DFT results

Ca2HgZnS4 in R3m / PBEsol (remark: without LO-TO splitting) / top zone-centre optical mode: 343 cm^-1
VWRhNi in Pmmm / HSE12 (remark: without LO-TO splitting) / top zone-centre optical mode: 281 cm^-1